Relaxed structures from a DFT study of Rh(cyclo[CCHCHCHCH])(cod) adsorbed on Rh(100)

They can include metastable forms and reference structures, such as a clean host or a free molecule. Learned potentials proposed many of the starting structures, and made any amorphous part.

A slab (C13H16Rh126), relaxed in rev-vdW-DF2 with the first 75 atoms held:
155
Lattice="13.4753 0 0 0 13.4753 0 0 0 27.5" pbc="T T F"
Rh 0 0 6
Rh 2.695 0 6
Rh 5.39 0 6
Rh 8.085 0 6
Rh 10.78 0 6
Rh 0 2.695 6
Rh 2.695 2.695 6
Rh 5.39 2.695 6
Rh 8.085 2.695 6
Rh 10.78 2.695 6
Rh 0 5.39 6
Rh 2.695 5.39 6
Rh 5.39 5.39 6
Rh 8.085 5.39 6
Rh 10.78 5.39 6
Rh 0 8.085 6
Rh 2.695 8.085 6
Rh 5.39 8.085 6
Rh 8.085 8.085 6
Rh 10.78 8.085 6
Rh 0 10.78 6
Rh 2.695 10.78 6
Rh 5.39 10.78 6
Rh 8.085 10.78 6
Rh 10.78 10.78 6
Rh 1.348 1.348 7.906
Rh 4.043 1.348 7.906
Rh 6.738 1.348 7.906
Rh 9.433 1.348 7.906
Rh 12.128 1.348 7.906
Rh 1.348 4.043 7.906
Rh 4.043 4.043 7.906
Rh 6.738 4.043 7.906
Rh 9.433 4.043 7.906
Rh 12.128 4.043 7.906
Rh 1.348 6.738 7.906
Rh 4.043 6.738 7.906
Rh 6.738 6.738 7.906
Rh 9.433 6.738 7.906
Rh 12.128 6.738 7.906
Rh 1.348 9.433 7.906
Rh 4.043 9.433 7.906
Rh 6.738 9.433 7.906
Rh 9.433 9.433 7.906
Rh 12.128 9.433 7.906
Rh 1.348 12.128 7.906
Rh 4.043 12.128 7.906
Rh 6.738 12.128 7.906
Rh 9.433 12.128 7.906
Rh 12.128 12.128 7.906
Rh 0 0 9.811
Rh 2.695 0 9.811
Rh 5.39 0 9.811
Rh 8.085 0 9.811
Rh 10.78 0 9.811
Rh 0 2.695 9.811
Rh 2.695 2.695 9.811
Rh 5.39 2.695 9.811
Rh 8.085 2.695 9.811
Rh 10.78 2.695 9.811
Rh 0 5.39 9.811
Rh 2.695 5.39 9.811
Rh 5.39 5.39 9.811
Rh 8.085 5.39 9.811
Rh 10.78 5.39 9.811
Rh 0 8.085 9.811
Rh 2.695 8.085 9.811
Rh 5.39 8.085 9.811
Rh 8.085 8.085 9.811
Rh 10.78 8.085 9.811
Rh 0 10.78 9.811
Rh 2.695 10.78 9.811
Rh 5.39 10.78 9.811
Rh 8.085 10.78 9.811
Rh 10.78 10.78 9.811
Rh 1.344 1.345 11.731
Rh 4.038 1.35 11.727
Rh 9.434 1.342 11.725
Rh 12.129 1.34 11.731
Rh 6.735 1.351 11.726
Rh 1.35 4.04 11.729
Rh 6.736 4.047 11.747
Rh 9.436 4.035 11.724
Rh 12.13 4.04 11.727
Rh 1.347 6.735 11.723
Rh 6.714 6.713 11.729
Rh 9.444 6.722 11.717
Rh 12.129 6.743 11.737
Rh 1.342 9.434 11.724
Rh 4.042 9.429 11.728
Rh 6.721 9.445 11.714
Rh 9.446 9.446 11.709
Rh 1.338 12.13 11.73
Rh 4.037 12.129 11.725
Rh 6.741 12.133 11.733
Rh 4.055 4.055 11.757
Rh 4.05 6.731 11.751
Rh 12.121 9.439 11.755
Rh 9.438 12.123 11.754
Rh 12.109 12.11 11.762
Rh 10.786 5.365 13.548
Rh 8.117 8.107 13.48
Rh 5.366 10.791 13.544
Rh 2.695 -0.001 13.557
Rh 8.077 0.026 13.557
Rh 10.774 0.021 13.562
Rh 2.693 2.695 13.559
Rh 5.388 2.672 13.554
Rh 8.091 2.699 13.554
Rh 10.78 2.692 13.56
Rh 13.473 2.695 13.558
Rh 2.67 5.391 13.555
Rh 8.105 5.395 13.57
Rh 13.471 5.39 13.558
Rh 0.024 8.078 13.556
Rh 2.685 8.092 13.558
Rh 5.368 8.119 13.573
Rh 10.784 8.058 13.611
Rh 0.02 10.776 13.563
Rh 2.69 10.781 13.56
Rh 8.059 10.777 13.597
Rh 5.388 13.47 13.556
Rh 13.472 13.473 13.562
Rh 5.395 5.435 13.703
Rh 10.775 10.78 13.691
H 5.253 4.324 15.287
C 8.448 8.47 15.457
Rh 7.013 6.963 15.559
C 9.914 8.228 15.572
C 8.273 9.942 15.564
C 10.588 9.517 15.691
C 9.594 10.56 15.683
H 3.665 7.642 15.939
H 7.441 4.339 16.006
C 5.506 5.23 15.974
H 10.309 7.319 16.037
H 7.39 10.385 16.04
H 11.583 9.636 16.12
H 9.75 11.545 16.123
H 3.391 5.378 16.27
H 5.516 9.029 16.424
C 6.803 5.06 16.541
C 4.313 5.747 16.754
C 4.237 7.287 16.82
C 5.566 8.002 16.811
C 6.67 7.665 17.621
H 3.652 7.601 17.706
H 4.326 5.307 17.765
H 7.403 8.452 17.816
C 7.167 5.222 17.999
H 8.266 5.202 18.062
H 6.811 4.338 18.565
C 6.647 6.526 18.622
H 5.625 6.393 19.008
H 7.271 6.789 19.488

A slab (C13H16Rh126), relaxed in rev-vdW-DF2 with the first 75 atoms held:
155
Lattice="13.4753 0 0 0 13.4753 0 0 0 27.5" pbc="T T F"
Rh 0 0 6
Rh 2.695 0 6
Rh 5.39 0 6
Rh 8.085 0 6
Rh 10.78 0 6
Rh 0 2.695 6
Rh 2.695 2.695 6
Rh 5.39 2.695 6
Rh 8.085 2.695 6
Rh 10.78 2.695 6
Rh 0 5.39 6
Rh 2.695 5.39 6
Rh 5.39 5.39 6
Rh 8.085 5.39 6
Rh 10.78 5.39 6
Rh 0 8.085 6
Rh 2.695 8.085 6
Rh 5.39 8.085 6
Rh 8.085 8.085 6
Rh 10.78 8.085 6
Rh 0 10.78 6
Rh 2.695 10.78 6
Rh 5.39 10.78 6
Rh 8.085 10.78 6
Rh 10.78 10.78 6
Rh 1.348 1.348 7.906
Rh 4.043 1.348 7.906
Rh 6.738 1.348 7.906
Rh 9.433 1.348 7.906
Rh 12.128 1.348 7.906
Rh 1.348 4.043 7.906
Rh 4.043 4.043 7.906
Rh 6.738 4.043 7.906
Rh 9.433 4.043 7.906
Rh 12.128 4.043 7.906
Rh 1.348 6.738 7.906
Rh 4.043 6.738 7.906
Rh 6.738 6.738 7.906
Rh 9.433 6.738 7.906
Rh 12.128 6.738 7.906
Rh 1.348 9.433 7.906
Rh 4.043 9.433 7.906
Rh 6.738 9.433 7.906
Rh 9.433 9.433 7.906
Rh 12.128 9.433 7.906
Rh 1.348 12.128 7.906
Rh 4.043 12.128 7.906
Rh 6.738 12.128 7.906
Rh 9.433 12.128 7.906
Rh 12.128 12.128 7.906
Rh 0 0 9.811
Rh 2.695 0 9.811
Rh 5.39 0 9.811
Rh 8.085 0 9.811
Rh 10.78 0 9.811
Rh 0 2.695 9.811
Rh 2.695 2.695 9.811
Rh 5.39 2.695 9.811
Rh 8.085 2.695 9.811
Rh 10.78 2.695 9.811
Rh 0 5.39 9.811
Rh 2.695 5.39 9.811
Rh 5.39 5.39 9.811
Rh 8.085 5.39 9.811
Rh 10.78 5.39 9.811
Rh 0 8.085 9.811
Rh 2.695 8.085 9.811
Rh 5.39 8.085 9.811
Rh 8.085 8.085 9.811
Rh 10.78 8.085 9.811
Rh 0 10.78 9.811
Rh 2.695 10.78 9.811
Rh 5.39 10.78 9.811
Rh 8.085 10.78 9.811
Rh 10.78 10.78 9.811
Rh 1.344 1.346 11.741
Rh 4.044 1.345 11.73
Rh 6.746 1.346 11.731
Rh 1.365 4.031 11.721
Rh 4.052 4.036 11.718
Rh 6.742 4.043 11.727
Rh 12.116 4.029 11.71
Rh 4.032 6.74 11.745
Rh 6.733 6.741 11.73
Rh 9.428 6.736 11.74
Rh 1.359 6.75 11.718
Rh 12.118 6.758 11.721
Rh 1.35 9.421 11.746
Rh 4.043 9.434 11.737
Rh 6.735 9.435 11.733
Rh 9.43 9.434 11.73
Rh 12.12 9.443 11.717
Rh 1.352 12.123 11.729
Rh 4.045 12.126 11.733
Rh 6.739 12.13 11.734
Rh 9.43 12.136 11.73
Rh 12.127 12.133 11.725
Rh 9.451 1.365 11.761
Rh 12.123 1.355 11.755
Rh 9.44 4.038 11.754
Rh 2.725 2.697 13.548
Rh 13.452 5.362 13.493
Rh 10.78 8.112 13.549
Rh 5.39 0.002 13.558
Rh 8.088 0.003 13.562
Rh 0.034 2.685 13.614
Rh 5.395 2.696 13.56
Rh 8.067 2.701 13.562
Rh 2.697 5.388 13.583
Rh 5.383 5.386 13.555
Rh 8.06 5.397 13.558
Rh 10.785 5.414 13.601
Rh 2.675 8.063 13.612
Rh 5.386 8.086 13.561
Rh 8.081 8.086 13.56
Rh 13.467 8.09 13.583
Rh 2.696 10.777 13.562
Rh 5.388 10.778 13.562
Rh 8.087 10.781 13.558
Rh 10.781 10.785 13.559
Rh 13.47 10.777 13.551
Rh 0.006 13.447 13.555
Rh 2.696 13.472 13.56
Rh 10.785 13.455 13.561
Rh 10.783 2.701 13.687
C 13.135 5.012 15.461
Rh 1.172 6.565 15.473
C 13.39 3.555 15.584
C 11.659 5.169 15.558
C 12.116 2.861 15.692
C 11.055 3.839 15.673
H 0.834 3.155 16.022
H 11.2 6.043 16.032
H 3.829 6.325 16.024
H 0.312 9.127 15.969
H 12.007 1.861 16.109
H 10.079 3.673 16.131
H 2.644 9.523 16.26
C 0.866 8.427 16.614
H 2.469 4.499 16.676
C 3.007 6.561 16.711
H 12.522 7.391 16.971
C 2.189 5.477 17.087
C 2.198 8.947 17.092
C 0.11 7.412 17.226
H 4.209 8.203 17.37
C 3.18 7.839 17.513
H 2.041 9.672 17.916
H 0.613 4.589 18.198
C 1.309 5.435 18.31
C 0.496 6.729 18.525
H 3.077 7.613 18.586
H 13.056 6.487 19.086
H 1.92 5.212 19.206
H 1.06 7.437 19.152

A slab (C13H16Rh126), relaxed in rev-vdW-DF2 with the first 75 atoms held:
155
Lattice="13.4753 0 0 0 13.4753 0 0 0 27.5" pbc="T T F"
Rh 0 0 6
Rh 2.695 0 6
Rh 5.39 0 6
Rh 8.085 0 6
Rh 10.78 0 6
Rh 0 2.695 6
Rh 2.695 2.695 6
Rh 5.39 2.695 6
Rh 8.085 2.695 6
Rh 10.78 2.695 6
Rh 0 5.39 6
Rh 2.695 5.39 6
Rh 5.39 5.39 6
Rh 8.085 5.39 6
Rh 10.78 5.39 6
Rh 0 8.085 6
Rh 2.695 8.085 6
Rh 5.39 8.085 6
Rh 8.085 8.085 6
Rh 10.78 8.085 6
Rh 0 10.78 6
Rh 2.695 10.78 6
Rh 5.39 10.78 6
Rh 8.085 10.78 6
Rh 10.78 10.78 6
Rh 1.348 1.348 7.906
Rh 4.043 1.348 7.906
Rh 6.738 1.348 7.906
Rh 9.433 1.348 7.906
Rh 12.128 1.348 7.906
Rh 1.348 4.043 7.906
Rh 4.043 4.043 7.906
Rh 6.738 4.043 7.906
Rh 9.433 4.043 7.906
Rh 12.128 4.043 7.906
Rh 1.348 6.738 7.906
Rh 4.043 6.738 7.906
Rh 6.738 6.738 7.906
Rh 9.433 6.738 7.906
Rh 12.128 6.738 7.906
Rh 1.348 9.433 7.906
Rh 4.043 9.433 7.906
Rh 6.738 9.433 7.906
Rh 9.433 9.433 7.906
Rh 12.128 9.433 7.906
Rh 1.348 12.128 7.906
Rh 4.043 12.128 7.906
Rh 6.738 12.128 7.906
Rh 9.433 12.128 7.906
Rh 12.128 12.128 7.906
Rh 0 0 9.811
Rh 2.695 0 9.811
Rh 5.39 0 9.811
Rh 8.085 0 9.811
Rh 10.78 0 9.811
Rh 0 2.695 9.811
Rh 2.695 2.695 9.811
Rh 5.39 2.695 9.811
Rh 8.085 2.695 9.811
Rh 10.78 2.695 9.811
Rh 0 5.39 9.811
Rh 2.695 5.39 9.811
Rh 5.39 5.39 9.811
Rh 8.085 5.39 9.811
Rh 10.78 5.39 9.811
Rh 0 8.085 9.811
Rh 2.695 8.085 9.811
Rh 5.39 8.085 9.811
Rh 8.085 8.085 9.811
Rh 10.78 8.085 9.811
Rh 0 10.78 9.811
Rh 2.695 10.78 9.811
Rh 5.39 10.78 9.811
Rh 8.085 10.78 9.811
Rh 10.78 10.78 9.811
Rh 1.361 1.349 11.749
Rh 6.734 1.347 11.739
Rh 9.436 1.347 11.721
Rh 12.135 1.347 11.721
Rh 4.042 4.04 11.746
Rh 6.731 4.04 11.733
Rh 9.433 4.047 11.723
Rh 12.125 4.054 11.713
Rh 1.348 6.736 11.726
Rh 4.042 6.737 11.724
Rh 6.74 6.737 11.726
Rh 9.433 6.74 11.73
Rh 12.127 6.74 11.729
Rh 1.348 9.434 11.726
Rh 4.042 9.434 11.724
Rh 6.74 9.433 11.725
Rh 9.433 9.431 11.73
Rh 12.127 9.43 11.728
Rh 1.357 12.141 11.748
Rh 4.042 12.131 11.747
Rh 6.732 12.13 11.734
Rh 9.434 12.124 11.724
Rh 12.124 12.117 11.714
Rh 4.034 1.347 11.751
Rh 1.355 4.028 11.751
Rh 8.115 2.699 13.543
Rh 10.781 2.702 13.541
Rh 13.471 5.396 13.549
Rh 13.472 10.772 13.548
Rh 8.114 13.471 13.543
Rh 10.783 13.471 13.548
Rh 5.457 2.716 13.637
Rh 13.424 2.711 13.573
Rh 2.696 5.408 13.55
Rh 5.395 5.414 13.55
Rh 8.086 5.391 13.555
Rh 10.783 5.387 13.557
Rh 0.003 8.085 13.555
Rh 2.697 8.085 13.558
Rh 5.389 8.085 13.554
Rh 8.083 8.085 13.555
Rh 10.783 8.085 13.557
Rh 2.696 10.763 13.55
Rh 5.396 10.756 13.55
Rh 8.087 10.78 13.555
Rh 10.783 10.782 13.557
Rh 5.456 13.454 13.637
Rh 13.43 13.459 13.562
Rh 2.678 2.711 13.67
Rh 2.674 13.461 13.68
C 3.203 1.345 15.482
Rh 1.175 1.358 15.47
C 4.082 0.168 15.569
C 4.082 2.523 15.563
C 5.461 0.612 15.677
C 5.46 2.08 15.676
H 12.986 3.524 15.917
H 13.304 12.44 15.924
H 3.759 3.489 15.954
H 3.761 12.676 15.957
H 11.408 0.407 16.081
H 6.232 0.033 16.192
H 6.231 2.66 16.191
C 13.406 13.344 16.544
C 13.321 2.733 16.605
H 1.721 3.733 16.686
C 12.099 0.505 16.943
H 1.906 12.729 17.042
H 11.252 2.488 17.072
C 1.173 2.86 17.062
C 1.152 0.024 17.228
C 12.205 1.996 17.322
H 11.639 13.398 17.766
C 1.724 2.25 18.328
H 2.823 2.293 18.273
H 12.338 2.112 18.41
C 1.289 0.788 18.535
H 0.335 0.744 19.083
H 2.029 0.279 19.17
H 1.436 2.868 19.201

A slab (C13H16Rh126), relaxed in rev-vdW-DF2 with the first 75 atoms held:
155
Lattice="13.4753 0 0 0 13.4753 0 0 0 27.5" pbc="T T F"
Rh 0 0 6
Rh 2.695 0 6
Rh 5.39 0 6
Rh 8.085 0 6
Rh 10.78 0 6
Rh 0 2.695 6
Rh 2.695 2.695 6
Rh 5.39 2.695 6
Rh 8.085 2.695 6
Rh 10.78 2.695 6
Rh 0 5.39 6
Rh 2.695 5.39 6
Rh 5.39 5.39 6
Rh 8.085 5.39 6
Rh 10.78 5.39 6
Rh 0 8.085 6
Rh 2.695 8.085 6
Rh 5.39 8.085 6
Rh 8.085 8.085 6
Rh 10.78 8.085 6
Rh 0 10.78 6
Rh 2.695 10.78 6
Rh 5.39 10.78 6
Rh 8.085 10.78 6
Rh 10.78 10.78 6
Rh 1.348 1.348 7.906
Rh 4.043 1.348 7.906
Rh 6.738 1.348 7.906
Rh 9.433 1.348 7.906
Rh 12.128 1.348 7.906
Rh 1.348 4.043 7.906
Rh 4.043 4.043 7.906
Rh 6.738 4.043 7.906
Rh 9.433 4.043 7.906
Rh 12.128 4.043 7.906
Rh 1.348 6.738 7.906
Rh 4.043 6.738 7.906
Rh 6.738 6.738 7.906
Rh 9.433 6.738 7.906
Rh 12.128 6.738 7.906
Rh 1.348 9.433 7.906
Rh 4.043 9.433 7.906
Rh 6.738 9.433 7.906
Rh 9.433 9.433 7.906
Rh 12.128 9.433 7.906
Rh 1.348 12.128 7.906
Rh 4.043 12.128 7.906
Rh 6.738 12.128 7.906
Rh 9.433 12.128 7.906
Rh 12.128 12.128 7.906
Rh 0 0 9.811
Rh 2.695 0 9.811
Rh 5.39 0 9.811
Rh 8.085 0 9.811
Rh 10.78 0 9.811
Rh 0 2.695 9.811
Rh 2.695 2.695 9.811
Rh 5.39 2.695 9.811
Rh 8.085 2.695 9.811
Rh 10.78 2.695 9.811
Rh 0 5.39 9.811
Rh 2.695 5.39 9.811
Rh 5.39 5.39 9.811
Rh 8.085 5.39 9.811
Rh 10.78 5.39 9.811
Rh 0 8.085 9.811
Rh 2.695 8.085 9.811
Rh 5.39 8.085 9.811
Rh 8.085 8.085 9.811
Rh 10.78 8.085 9.811
Rh 0 10.78 9.811
Rh 2.695 10.78 9.811
Rh 5.39 10.78 9.811
Rh 8.085 10.78 9.811
Rh 10.78 10.78 9.811
Rh 4.04 1.346 11.729
Rh 6.735 1.348 11.723
Rh 1.345 1.351 11.731
Rh 9.435 1.353 11.724
Rh 12.13 1.356 11.73
Rh 1.34 4.042 11.732
Rh 4.04 4.04 11.727
Rh 6.744 4.043 11.738
Rh 1.342 6.736 11.726
Rh 4.035 6.734 11.724
Rh 6.722 6.727 11.718
Rh 9.445 6.725 11.709
Rh 1.351 9.436 11.727
Rh 4.047 9.435 11.747
Rh 9.444 9.449 11.714
Rh 12.133 9.43 11.733
Rh 6.713 9.457 11.73
Rh 1.35 12.133 11.727
Rh 6.732 12.121 11.749
Rh 9.43 12.128 11.728
Rh 12.129 12.133 11.725
Rh 9.439 4.05 11.755
Rh 12.111 4.061 11.761
Rh 12.122 6.732 11.753
Rh 4.055 12.116 11.757
Rh 5.364 5.385 13.548
Rh 8.106 8.053 13.48
Rh 10.791 10.804 13.544
Rh -0.001 0 13.557
Rh 2.695 0.002 13.559
Rh 5.392 0.026 13.554
Rh 8.092 0.01 13.557
Rh 10.782 0.005 13.559
Rh 2.695 2.697 13.558
Rh 5.39 2.699 13.558
Rh 8.079 2.67 13.556
Rh 10.777 2.674 13.562
Rh 13.473 2.698 13.562
Rh 0.02 5.396 13.562
Rh 2.692 5.391 13.56
Rh 8.056 5.384 13.616
Rh 0.025 8.093 13.557
Rh 2.698 8.08 13.555
Rh 5.395 8.067 13.571
Rh 10.774 8.109 13.595
Rh 2.672 10.783 13.554
Rh 8.12 10.802 13.572
Rh 13.47 10.782 13.556
Rh 10.78 5.397 13.689
Rh 5.436 10.777 13.703
H 4.339 10.945 15.291
C 8.462 7.718 15.457
C 8.195 6.258 15.58
C 9.937 7.869 15.559
Rh 6.966 9.164 15.559
C 9.469 5.561 15.695
C 10.533 6.534 15.678
H 7.677 12.508 15.925
H 7.275 5.878 16.035
H 10.394 8.74 16.043
H 4.34 8.759 16.018
C 5.246 10.686 15.975
H 9.573 4.562 16.115
H 11.511 6.363 16.129
H 5.416 12.802 16.257
H 9.048 10.646 16.412
C 5.067 9.394 16.548
C 5.778 11.879 16.745
C 8.022 10.605 16.802
C 7.318 11.94 16.809
C 7.678 9.508 17.617
H 7.639 12.525 17.693
H 8.459 8.769 17.812
H 5.339 11.877 17.758
C 5.231 9.036 18.007
H 5.2 7.937 18.076
H 4.353 9.403 18.574
C 6.542 9.546 18.622
H 6.42 10.572 19.003
H 6.803 8.924 19.491
